IrPt4Ag3 in P3m1 | PET-OMat-S (machine-learned potential) | bulk modulus K: 172 GPa
In2TeSe in P3m1 | PET-OMat-S+D3(BJ) (machine-learned potential) | bulk modulus K: 27 GPa
FrKNaBi in P-3m1, keeping the FrKNaSb lattice | HSE06 hybrid DFT | bulk modulus K: 11 GPa
Rb4BeAsP in R3m | PET-OMAD-S (machine-learned potential) | bulk modulus K: 16 GPa
CoNi5Ge3 in Amm2 | r2SCAN meta-GGA (remark: doubtful) | bulk modulus K: 184 GPa
Co2NiAl2 in R3m | r2SCAN meta-GGA | bulk modulus K: 155 GPa
Y5CoPd4 in P4/mmm | PET-OMat-S (machine-learned potential) | bulk modulus K: 88 GPa
MoRu2Co in Pmm2 | SevenNet-l3i5 (machine-learned potential) | bulk modulus K: 267 GPa
Ni2PdCuSn4 in P-3m1 | DFT (PBEsol) | bulk modulus K: 118 GPa
Zn2SnTe3 in P-3m1 | DFT (PBEsol) | bulk modulus K: 59 GPa
Ca4AuCu3 in Pmm2 | PET-OMat-S (machine-learned potential) | bulk modulus K: 40 GPa
Cu4MnTe4 in I-42m | r2SCAN meta-GGA | bulk modulus K: 56 GPa
Ga2TeSe in P-3m1 | PET-OMAD-S+D3(BJ) (machine-learned potential) | bulk modulus K: 36 GPa
MnCo2Al in Pm-3m | PET-OMat-S (machine-learned potential) | bulk modulus K: 186 GPa
TiAgCo2 in P4/mmm | r2SCAN meta-GGA (remark: doubtful) | bulk modulus K: 156 GPa
BaSrScFeO6 in F-43m | HSE06 hybrid DFT (remark: not the ground state) | bulk modulus K: 160 GPa
Hg3Zn4Te7 in Cm | SevenNet-l3i5 (machine-learned potential) | bulk modulus K: 39 GPa
Co3Zn2Ge in P-3m1 | PET-OMat-S (machine-learned potential) | bulk modulus K: 171 GPa
YGaH6 in Fm-3m | HSE06 hybrid DFT | bulk modulus K: 47 GPa
Mn3NiAl4 in Fmmm | PET-OMat-S (machine-learned potential) | bulk modulus K: 117 GPa
Co2Pd2Fe in I4mm | PET-OMat-S (machine-learned potential) | bulk modulus K: 169 GPa
Hg3Bi3Te5Se in Cm | PET-OMAD-S (machine-learned potential) (remark: doubtful: the cells may differ in a second way, such as a distortion that only some of them made, so their differences needn't come from the stated change) | bulk modulus K: 45 GPa
Mn2IrRu2PtAl2 in P-4m2, keeping the Mn2IrCo2PtAl2 lattice | DFT (PBEsol) | bulk modulus K: 300 GPa
Y4Ga3Sn in Pmm2 | PET-OMat-S (machine-learned potential) | bulk modulus K: 65 GPa